C14H15NO5 (space group P1); r2SCAN+rVV10; distance to the next valence band: 0.58 eV
Rb3AgHg2F9 (space group P-3m1); r2SCAN meta-GGA; electrons per atom (filled shells, Rb 4p): 6.0; band centre from the Fermi level (filled shells, Rb 4p): -9.68 eV; electrons per atom (filled shells, Ag 4d): 9.4; band centre from the Fermi level (filled shells, Ag 4d): -2.72 eV; electrons per atom (filled shells, Hg 5d): 9.9; band centre from the Fermi level (filled shells, Hg 5d): -5.22 eV
Cd3TeS2 (space group Fdd2); r2SCAN+SOC; r2SCAN gap with the coupling: 1.13 eV
CsNpSnSe3 (space group P21/m); r2SCAN+rVV10 shifted to the HSE06 gap; refractive index at long wavelengths: 2.54; electronic permittivity: 6.43; refractive index at 589 nm: 2.81; birefringence at long wavelengths: 0.500; birefringence at 589 nm: 0.573; onset of direct absorption at 1 per μm: 1.86 eV
InTa(PO4)2(SO4) (space group Cc); r2SCAN meta-GGA; field gradient Vzz (In): 12.1 ×10²¹ V/m²; field gradient's asymmetry (In): 0.15; quadrupole coupling size (In): 226 MHz; highest NQR line (In): 37.6 MHz; field gradient Vzz (Ta): -18.7 ×10²¹ V/m²; field gradient's asymmetry (Ta): 0.52
Cs3MnO4 (space group Imm2); r2SCAN+U; elastic constant (C44): 11.7 GPa; elastic constant (C55): 4.5 GPa; elastic constant (C66): 13.8 GPa
NaScCrCl6 (space group C2/c); HSE06 hybrid DFT; computed least direct gap: 3.18 eV
LaYNi2Si2 (space group P-3m1); r2SCAN meta-GGA; shear modulus: 39.2 GPa; Young's modulus: 104 GPa; Poisson ratio: 0.33; density: 5.76 g/cm³; hydrostatic bulk modulus: 102 GPa; universal anisotropy index: 0.17
BaU2N4 (space group Fd-3m); r2SCAN meta-GGA; effective density of valence states at 300 K: 1.1e+21 per cm³; distance to the next valence band of its spin: 0.00 eV; distance to the valence top of the other spin: 1.54 eV
Na2Si3O7 (space group C2/c); r2SCAN meta-GGA; electron mass (at 9° from c): 0.44 m_e; electron mass (at 9° from the normal to the bc plane): 0.46 m_e; electron mass (along b): 0.47 m_e
Zr5Bi4 (space group I4/m); r2SCAN+rVV10; resistivity times mean free path along worst axis: 32.1 ×10⁻¹⁶ Ω m²; spin polarisation of current: 6 %
CaGa2Cl8 (space group C2/m); r2SCAN+rVV10; shear modulus: 3.6 GPa; Young's modulus: 9.7 GPa; Poisson ratio: 0.35; density: 2.52 g/cm³; hydrostatic bulk modulus: 9.3 GPa; universal anisotropy index: 4.5
Zn2PaBr8 (space group C2/m); r2SCAN+rVV10; magnetisation: 0.029 T
Mg2GaVO6 (space group R3); r2SCAN meta-GGA; electrons per atom (filled shells, O 2p): 5.1; band centre from the valence band top (filled shells, O 2p): -2.22 eV
Sr2Cu15Ga2 (space group R-3m); r2SCAN meta-GGA; formation energy: -0.05 eV per atom
BaZnBe2O4 (space group P-62c); r2SCAN shifted to the HSE06 gap; onset of direct absorption at 1 per μm: 4.79 eV; computed onset above band gap: 0.41 eV; onset of direct absorption at 10 per μm: 5.33 eV; direct absorption at 589 nm: 0.00 per μm; efficiency of an ideal solar cell 0.5 μm thick by direct absorption: 0.0 %